DFT results

When PbSc2B2O7 in R32, no. 155 (+1% [0001] uniaxial strain) is calculated with r2SCAN, the unit cell dimension a is 5.154 Å, the c is 26.41 Å, the calculated density is 3.531 g/cm^3, the average nearest-neighbor distance ⟨dNN⟩ is 1.609 Å, the minimum distance from Pb to its nearest neighbors is 2.591 Å and the distance from Pb to its farthest first-shell neighbor is 2.591 Å.
We ran PBE on PdNiGe2 in Pmn21, no. 31 and found that its unit cell dimension a is 3.516 Å, its length of lattice vector b is 5.679 Å, its c is 6.109 Å, its calculated density is 8.450 g/cm^3, its average nearest-neighbor distance ⟨dNN⟩ is 2.440 Å and its minimum distance from Ni to its nearest neighbors is 2.446 Å.